## HfCl4 on a fluorinated monoclinic ZrO2(001) slab with 7.5 F in bridging sites per nm², 0.93 intact molecules per nm²
r2SCAN+rVV10 results
shortest Cl-Zr bond length between adsorbate and surface: 2.65 Å
shortest Hf-F bond length between adsorbate and surface: 2.45 Å
shortest Hf-O bond length between adsorbate and surface: 2.07 Å
largest-magnitude change in Hf-Cl bond length on adsorption (signed): 0.207 Å